First-principles data

Formula & Symmetry & Theory & Result \\
\hline
MgMn₄Pd₁₅ & P4/mmm & r2SCAN & nearest neighbours (Mn–Pd) 2.75 Å; nearest neighbours (Mg–Pd) 2.76 Å; nearest neighbours (Pd–Pd) 2.76 Å \\
V₁₁Al & Immm & r2SCAN & elastic constant (C44) 41.0 GPa; elastic constant (C55) 56.1 GPa; elastic constant (C66) 43.2 GPa \\
ordered SrZn₂In₀.₅Ga₁.₅ & P-4m2 & r2SCAN & states at the Fermi level per eV per atom of its element (Sr 4d) 0.45; states at the Fermi level per eV per atom of its element (Zn 3d) 0.014; states at the Fermi level per eV per atom of its element (In 5s) 0.062; states at the Fermi level per eV per atom of its element (In 5p) 0.38; states at the Fermi level per eV per atom of its element (Ga 4s) 0.040; states at the Fermi level per eV per atom of its element (Ga 4p) 0.53 \\
KPu(PO₄)₂ & C2/m & r2SCAN+U & magnetisation 0.18 T \\